Simulation summary

cubic Ti3Pd intermetallic (space group Pm-3n)
functional: EAM (force field)
volume per atom: 17.6 Å³ per atom

HfMoN (space group P4/nmm)
functional: LDA
volume per atom: 12.6 Å³ per atom

rhombohedral AlSiP (space group R3m)
functional: TM
theoretical bandgap energy: 1.14 eV

Zr4NiGe (space group I422)
functional: r2SCAN
lattice constant a: 6.542 angstrom
c: 5.398 angstrom
density: 7.132 g/cc
⟨dNN⟩: 2.771 angstrom

rhombohedral Hg7Se2Te5 (space group R3m)
functional: r2SCAN
theoretical bandgap energy: 0.00 eV

triclinic Zn6Se2TeS3 (space group P1)
functional: r2SCAN
incompressibility: 68 GPa

orthorhombic ScIrGa2 intermetallic (space group Cmcm), uniaxial strain ε = +3% along [010]
functional: PET-OMat-S (machine-learned potential)
remark: without LO-TO splitting
maximum zone-center phonon frequency (no LO-TO splitting): 227 1/cm

tetragonal BiCa3BrCl2 (space group P4/mmm)
functional: vdW-DF2
ΔEf: -2.06 eV atom⁻¹